Calculated properties

[DFT (PBEsol)] Bi2Mg2O7 [C2/m] (remark: doubtful: two programs disagree under PBEsol): average high-frequency dielectric constant = 6.373, long-wavelength index of refraction (isotropic average) = 2.524
[DFT (PBEsol)] MnIrPtAl [F-43m]: lowest zone-centre optic mode frequency (negative when imaginary) = 124.1 cm-1
[SevenNet-0 (machine-learned potential)] Lu3LaO4F4 [Imm2] (remark: without LO-TO splitting): highest phonon wavenumber at q = 0 (without LO–TO splitting) = 546 cm-1
[SevenNet-0 (machine-learned potential)] NbZnLaCaO6 [P1]: lowest zone-centre optic mode frequency (negative when imaginary) = 30.66 cm-1
[DFT (PBEsol)] Au2NiIr2 [R-3m]: mean atomic volume = 14.6 A^3/atom
[RS-DDH] NaAg2GaCl6 [R3]: calculated min. direct gap = 4.650 eV
[MACE-MPA-0 (machine-learned potential)] PbAuNaSe2 [P2/c]: lowest zone-centre optic mode frequency (negative when imaginary) = 34.69 cm-1
[DFT (LDA)] ordered BiSeBr0.75Cl0.25 [Cm]: direction-averaged hole mass mh (harmonic mean) = 0.672 mₑ
[DFT (r2SCAN)] ordered Ba0.5Sr0.5 [P-6m2]: E_f = 0.03 eV atom⁻¹
[hybrid DFT (HSE06)] ScYLa2O6 [R3]: isotropic aggregate VP = 6.019 km/s, isotropic aggregate VS = 3.040 km/s, ΘD (elastic) = 410.4 K
[r2SCAN+D3(BJ)-ATM] SrGaAlTe4 [P4/nbm] (remark: doubtful): average high-frequency dielectric constant = 7.217, long-wavelength index of refraction (isotropic average) = 2.687
[hybrid DFT (HSE06)] IrGe [P213] (remark: without LO-TO splitting): highest phonon wavenumber at q = 0 (without LO–TO splitting) = 228 cm-1
[DFT (PBEsol)] Mo4Ta [I4/m], +1.2% biaxial strain parallel to (001): lowest zone-centre optic mode frequency (negative when imaginary) = 150.9 cm-1
[HISS] CuAu3 [Pm-3m], +3.6% shear, axes [110] and [001] (remark: doubtful: the k-mesh, or the interpolation on it, may be too coarse): DOS within ~0.2 eV of EF = 0.249 states/eV per atom, ⟨vF⟩ = 10.70 10⁵ m/s
[SCAN0] Ga2AlSb3 [I-4m2], +3.6% uniaxial strain along [100]: calculated band-gap energy = 1.25 eV
[DFT (PBEsol)] Ir3Ca2As [R-3m]: mean atomic volume = 17.4 A^3/atom
[MS1] ZnSiN2 [R3m]: calculated min. direct gap = 0.978 eV
[DFT (r2SCAN)] Au2SiSe3 [Cmc21]: calculated band-gap energy = 1.47 eV
[PET-OMAD-S (machine-learned potential)] CuPtY2 [Amm2]: E_f = -0.77 eV atom⁻¹
[DFT (PBEsol)] TcRb2CsO4 [I-4] (remark: without LO-TO splitting): highest phonon wavenumber at q = 0 (without LO–TO splitting) = 792 cm-1
[hybrid DFT (HSE06)] NbTl2FrSe3S [Cm]: calculated band-gap energy = 2.73 eV
[DFT (r2SCAN)] half-Heusler BiRhTi: direction-averaged hole mass mh (harmonic mean) = 0.575 mₑ, arithmetic mean of the Voigt and Reuss shear moduli = 45.82 GPa, Hill-averaged Young's modulus = 123.7 GPa, second-order elastic constant C11 = 201.0 GPa, second-order elastic constant C12 = 106.1 GPa
[MACE-MPA-0 (machine-learned potential)] CoNi3Nb2 [R-3m]: lowest zone-centre optic mode frequency (negative when imaginary) = 24.95 cm-1
[DFT (LDA)] ordered MoIn0.5Ga0.5O4 [Imm2] (remark: doubtful: it includes the strain energy of another functional's geometry): E_f = -2.14 eV atom⁻¹
[DD-RSH-CAM] Sr4Sb2O [I4mm], +1.2% biaxial strain parallel to (001): calculated band-gap energy = 1.77 eV
[r2SCAN-L] VB2 [R-3m], in the unit cell of WB2: calculated band-gap energy = 0.00 eV; vs measured: unstrained VB2 (phase not stated): band gap 0 eV (metallic, no gap)
[DFT (PBEsol)] In2LaCs3S6 [Cm]: mean atomic volume = 27.9 A^3/atom
[hybrid DFT (HSE06)] Sn2Ag5 [P4/mmm]: DOS within ~0.2 eV of EF = 0.276 states/eV per atom
[optB88-vdW] PbGe4Si [P3m1] (remark: doubtful: it includes the strain energy of another functional's geometry): E_f = 0.18 eV atom⁻¹
[DFT (LDA)] ScSeF [P63/mmc]: mean atomic volume = 14.9 A^3/atom
[PET-OMAD-S+D3(BJ) (machine-learned potential)] In2Cu2MgS5 [Cm], +4.5% biaxial strain parallel to (010): mean atomic volume = 21.5 A^3/atom
[DFT (r2SCAN)] AgRh2Ru [P4/mmm]: E_f = 0.12 eV atom⁻¹